{"formula": "amorphous TiO2 with 4.1 OH/nm²", "case": "reaction [C5H5N]H* + Ru(EtCp)2 → [C5H5N]Ru(EtCp)* + EtCpH (Ru(EtCp)2 = bis(ethylcyclopentadienyl)ruthenium) at a full inhibitor layer of pyridine (bound by pyridine + H* → C5H6N*; 1.4 per nm²), less one molecule per cell,, 1.46 nm² periodic slab, gas held at 10 Pa", "xc": "transition-state theory on r2SCAN+rVV10", "remark": "not checked against measurements; one patch of a glass that a learned potential made; with estimated vibrations", "log10 of the net rate per site in s⁻¹ at 150 °C, ignoring competing reactions": -14.3, "log10 of the net rate per site in s⁻¹ at 250 °C, ignoring competing reactions": -11.9, "log10 of the net rate per site in s⁻¹ at 350 °C, ignoring competing reactions": -10.2}
{"formula": "the reaction SiF2CH3* → CH3* + SiF2* on Si-terminated tetragonal MoSi2(112)", "xc": "r2SCAN+rVV10//rev-vdW-DF2", "remark": "not checked against measurements", "energy of reaction with all species adsorbed separately [eV]": -0.14}
{"formula": "a stack of HfO2/SiO2 on Si(110)", "case": "interface 3, the second interface of SiO2 with HfO2", "xc": "HSE", "remark": "one small model of the interface; this method missed its lab check", "valence-band-edge difference, amorphous SiO2 minus amorphous HfO2 [eV]": -0.66, "ΔEC = EC(a-HfO2) − EC(a-SiO2) [eV]": -1.26}
{"formula": "Al(CH3)2 on the (111) surface of nickel", "xc": "rev-vdW-DF2", "remark": "some starts fell apart, so it may be short-lived", "shortest interfacial Al–Ni bond, adsorbate Al to surface Ni [Å]": 2.35, "shortest interfacial C–Ni bond, adsorbate C to surface Ni [Å]": 2.08, "longest Al–C bond in the adsorbed species [Å]": 2.21, "longest C–H bond in the adsorbed species [Å]": 1.11}
{"formula": "gaseous Al(C2H5)2(dmap)", "case": "10 Pa in 100 Pa of N2, dmap: 1-dimethylamino-2-propoxide", "xc": "unimolecular rate theory on r2SCAN-D4//PBE0-D3(BJ)", "remark": "the same calculation in ωB97M-V missed its lab check on main-group rates", "log10 k_uni (k_uni in s⁻¹, summed over all one-step decomposition channels) at 100 °C": -13.6, "log10 k_uni (k_uni in s⁻¹, summed over all one-step decomposition channels) at 200 °C": -8.0, "log10 k_uni (k_uni in s⁻¹, summed over all one-step decomposition channels) at 300 °C": -4.2, "log10 k_uni (k_uni in s⁻¹, summed over all one-step decomposition channels) at 400 °C": -1.2, "temperature at which the total single-step unimolecular decomposition rate constant reaches 0.01 s⁻¹ [°C]": 370}
{"formula": "a-InGaZnO4 obtained at a quenching rate of 3 K ps⁻¹", "case": "interstitial H (charge 0; with a neutral H atom or a hole on O)", "xc": "LAK on r2SCAN geometries", "remark": "not checked against measurements; a learned potential made the glass; such forms are almost never the stable ones; most sites ionize in HSE06", "standard deviation of the full EPR spectrum due to In, Ga and H hyperfine coupling, averaged over 13 sites [mT]": 18.6, "σ of the entire EPR pattern (In, Ga and H hfs), min of 13 sites [mT]": 15.5, "rms width of the whole ESR spectrum from In, Ga and H hyperfine splittings (largest of 13 sites) [mT]": 28.7, "1σ scatter over 13 sites in the square root of the second central moment of the full ESR spectrum from In, Ga and H hyperfine splittings [mT]": 3.6}
{"formula": "Mo(C6H6)2 on OH/H-terminated Si(100)-(2×1), one of each per dimer, with the OH groups all on one side of the dimer row", "case": "0.85 intact molecules per nm²", "xc": "rev-vdW-DF2//r2SCAN+rVV10", "remark": "not checked against measurements; the gap nearly closes, so it's sensitive to the cell and method", "ΔE_ads (negative means binding) [eV]": -0.65}
{"formula": "IrOI⁺ + O + 2e⁻ channel in electron ionization of gaseous IrO2I", "xc": "CCSD(T)//ωB97X-D3(BJ)", "remark": "not checked against measurements; some of this molecule's thresholds have a large triples correction; a ground state's spin is unsure", "thermodynamic threshold energy at 0 K [eV]": 14.64}
{"formula": "amorphous WO3 with 4.1 OH/nm² (model of the native oxide on W)", "case": "tetrakis(dimethylamido)hafnium adsorbed on a full inhibitor layer of acetic acid (bound by AcOH + OH* → C2H3O2* + H2O; 3.4 per nm²), 1.46 nm² periodic slab, gas held at 10 Pa", "xc": "transition-state theory on rev-vdW-DF2//r2SCAN+rVV10", "remark": "not checked against measurements; may be too low, as electrons probably enter the slab's coarsely sampled conduction band; one patch of a glass that a learned potential made; with estimated vibrations", "log10 of the equilibrium fractional coverage of the molecular (non-dissociated) precursor state at 250 °C, ignoring its reactions": -8.3}
{"formula": "an isolated pair of neutral Be and K atoms", "case": "lowest electronic state found, spin-unrestricted", "xc": "scalar-relativistic MP2", "remark": "unlike r2SCAN's", "net number of unpaired electrons at 0.7 Å": 1, "net number of unpaired electrons at 1.1 Å": 1, "net number of unpaired electrons at 1.2 Å": 1, "net number of unpaired electrons at 1.6 Å": 1}
{"formula": "reaction of HF2⁻(aq) with the silicon nitride model cage Si4(NH)6 that breaks the Si–N bond of SiF-NH at one corner (remaining corners terminated with H)", "case": "extra explicit waters: 3, etchant: 1 M, mechanism: associative, path: alternative to the lowest found", "xc": "PBE0-D3(BJ)/SMD//B3LYP-D4", "remark": "this method missed its lab check; ωB97M-V's Si-N barriers are far below those from measured etch rates", "Gibbs energy of activation at 25 °C taken as the largest increase from the reactants or any preceding minimum [kJ/mol]": 61.7}
{"formula": "a-InGaZnO (In:Ga:Zn = 2:1:2)", "case": "O atom (bonded to 2 In, 1 Ga and 1 Zn; 3.53 Å from the defect) at an O vacancy holding two H (charge +2; as one H on metal and a hydroxyl; the missing O was bonded to 2 In and 2 Zn; nearest metals In at 2.2 Å, In at 2.6 Å, Zn at 2.7 Å, Zn at 3.0 Å and In at 3.8 Å)", "xc": "HSE06 on r2SCAN geometries", "remark": "such values missed their lab check; a learned potential made the glass; the structure isn't a minimum in HSE06; the sign means little, as η is near 1", "¹⁷O C_Q [MHz]": -0.85}
{"formula": "Ta at the coincidence interface of Cu(111) with Ru(0001)", "case": "one solute atom per 0.72 nm², matched at 13:12 surface cells, rotated by 16.1°, Ru strained by -2.7% and -2.7%", "xc": "r²SCAN", "remark": "not checked against measurements; an idealized interface, with no sites tried inside the Ru", "segregation energy at the most stable site, relative to a substitutional site in bulk Cu (negative = favorable segregation) [eV]": -1.28}
{"formula": "neutral Mg atom interacting with a neutral Lu atom in vacuum", "case": "spin treatment: unrestricted, state: lowest found", "xc": "scalar-relativistic r2SCAN", "net number of unpaired electrons at 0.25 Å": 1, "net number of unpaired electrons at 0.3 Å": 1, "net number of unpaired electrons at 0.35 Å": 1, "net number of unpaired electrons at 0.4 Å": 1, "net number of unpaired electrons at 0.45 Å": 1, "net number of unpaired electrons at 0.5 Å": 1}
{"formula": "lithium nickel phosphide (LiNi2P2)", "sg": "I4/mmm, tetragonal", "case": "r2SCAN lattice parameters and atomic positions", "xc": "LAK", "Fermi velocity averaged over the Fermi surface [×10⁵ m/s]": 4.59}
{"formula": "pristine ruthenium (0001) substrate", "case": "Hf atom (bonded to 4 F, and to Ru of the surface) of intact adsorbed HfF4, coverage 0.99 × 10¹⁴ cm⁻²", "xc": "r2SCAN+rVV10", "minimum bond distance r_min(Hf–F) [Å]": 1.90, "largest bond length d(Hf–F) [Å]": 2.03, "d(Hf–Ru_surf) [Å]": 2.64, "height along the surface normal, measured from the adsorbate-free slab's topmost heavy atom [Å]": 2.4}